{"formula": "tetragonal RhCoP", "sg": "P4/nmm, no. 129", "xc": "DFT (PBEsol)", "DOS within ~0.2 eV of E_F [states/eV per atom]": 0.776, "Voigt–Reuss–Hill shear modulus [GPa]": 93.68, "aggregate Young's modulus Y (VRH) [GPa]": 251.0, "elastic stiffness constant C11 [GPa]": 350.7, "elastic stiffness constant C12 [GPa]": 189.4, "elastic stiffness constant C13 [GPa]": 200.9}
{"formula": "CaMg5Pt6", "sg": "Cmmm", "case": "(010) surface, 12.7 Å film", "xc": "r2SCAN meta-GGA", "remark": "doubtful", "DOS within ~0.2 eV of E_F [states/eV per atom]": 0.308}
{"formula": "MoCoGe", "sg": "Pnma", "case": "(001) surface, 13.9 Å film", "xc": "r2SCAN meta-GGA", "DOS within ~0.2 eV of E_F [states/eV per atom]": 0.832}
{"formula": "tetragonal Pd2InAl", "sg": "P4/mmm, no. 123", "case": "(110) surface, 8.6-Å-thick slab", "xc": "HISS", "DOS within ~0.2 eV of E_F [states/eV per atom]": 0.287}
{"formula": "tetragonal MnFe2Al3", "sg": "P4/mmm, no. 123", "case": "(101) surface, 5.4-Å-thick slab", "xc": "PBEsol+SOC", "DOS within ~0.2 eV of E_F [states/eV per atom]": 1.042, "largest on-site spin moment [Bohr magnetons]": 2.595, "maximum absolute local orbital moment [Bohr magnetons]": 0.079}
{"formula": "orthorhombic BaPtNiAl5", "sg": "Imm2, no. 44", "case": "(100) surface, 6.2-Å-thick slab", "xc": "WC", "DOS within ~0.2 eV of E_F [states/eV per atom]": 0.598}
{"formula": "Au2Ag6Sb", "case": "(010) film, about 13 Å thick (on the ordered crystal's own axes), with Cd for the outermost Ag", "xc": "r2SCAN meta-GGA", "DOS within ~0.2 eV of E_F [states/eV per atom]": 0.313}
{"formula": "tetragonal Sc5Ru4In", "sg": "P4/mmm, no. 123", "case": "(101) surface, 9.4-Å-thick slab", "xc": "vdW-DF2", "remark": "doubtful", "DOS within ~0.2 eV of E_F [states/eV per atom]": 0.811}
{"formula": "tetragonal PtCu2", "sg": "I41/amd, no. 141", "case": "(001) surface, 5.6-Å-thick slab", "xc": "r2SCAN meta-GGA", "DOS within ~0.2 eV of E_F [states/eV per atom]": 0.639}
{"formula": "orthorhombic Au5Ag6Cu", "sg": "Immm, no. 71", "case": "(001) surface, 18.1-Å-thick slab", "xc": "rev-vdW-DF2", "DOS within ~0.2 eV of E_F [states/eV per atom]": 0.283}
{"formula": "epsilon-Cu3Sn", "sg": "Pmmn", "case": "(001) surface, 9.6 Å film", "xc": "r2SCAN meta-GGA", "DOS within ~0.2 eV of E_F [states/eV per atom]": 0.360}
{"formula": "Hf2Si", "case": "(10-10) slab, thickness ≈ 12 Å, Ti substituted for the outermost Hf", "xc": "DFT (PBEsol)", "DOS within ~0.2 eV of E_F [states/eV per atom]": 0.816, "near-E_F spin polarization [%]": 2.97, "largest on-site spin moment [Bohr magnetons]": 0.356}
{"formula": "VMoSi", "sg": "P-62m", "case": "(10-10) surface, 11.5 Å film", "xc": "r²SCAN+SOC", "DOS within ~0.2 eV of E_F [states/eV per atom]": 0.689}
{"formula": "orthorhombic HfPdSi2", "sg": "Pmc21, no. 26", "case": "(010) surface, 20.9-Å-thick slab", "xc": "HSE06 hybrid DFT", "DOS within ~0.2 eV of E_F [states/eV per atom]": 0.417}
{"formula": "tetragonal TaNb2", "sg": "I4/mmm, no. 139", "case": "(001) surface, 4.9-Å-thick slab", "xc": "r²SCAN+SOC", "DOS within ~0.2 eV of E_F [states/eV per atom]": 0.886}
{"formula": "tetragonal ScRhPtSn", "sg": "I-4m2, no. 119", "case": "(100) surface, 8.4-Å-thick slab", "xc": "mBEEF", "DOS within ~0.2 eV of E_F [states/eV per atom]": 0.619}
{"formula": "tetragonal Ti2NbGe2", "sg": "P4/mbm, no. 127", "case": "(100) surface, 6.8-Å-thick slab", "xc": "HSE06 hybrid DFT", "DOS within ~0.2 eV of E_F [states/eV per atom]": 0.553}
{"formula": "monoclinic La6PS5", "sg": "C2/m, no. 12", "case": "(010) surface, 6.2-Å-thick slab", "xc": "HSE06 hybrid DFT", "remark": "doubtful", "DOS within ~0.2 eV of E_F [states/eV per atom]": 0.309}
{"formula": "PdSn", "sg": "P63/mmc", "case": "(10-10) surface, 10.6 Å film", "xc": "r²SCAN+rVV10", "DOS within ~0.2 eV of E_F [states/eV per atom]": 0.464}
{"formula": "TiCoGeSi", "sg": "Pmn21", "case": "(100) surface, 7.6 Å film", "xc": "DFT (PBEsol)", "DOS within ~0.2 eV of E_F [states/eV per atom]": 0.777}
{"formula": "NbRu6Al5", "sg": "Immm", "case": "(001) surface, 19.1 Å film", "xc": "r2SCAN meta-GGA", "DOS within ~0.2 eV of E_F [states/eV per atom]": 0.677}
{"formula": "monoclinic TaNbCo2", "sg": "P21/m, no. 11", "case": "(010) surface, 7.8-Å-thick slab", "xc": "vdW-DF2", "DOS within ~0.2 eV of E_F [states/eV per atom]": 0.983}
{"formula": "orthorhombic Sr2Ga3", "sg": "Cmcm, no. 63", "case": "(001) surface, 8.6-Å-thick slab", "xc": "HSE06 hybrid DFT", "DOS within ~0.2 eV of E_F [states/eV per atom]": 0.525}
{"formula": "Pt2PdSn6", "sg": "P-3m1", "case": "(10-10) surface, 15.7 Å film", "xc": "DFT (PBEsol)", "DOS within ~0.2 eV of E_F [states/eV per atom]": 0.468}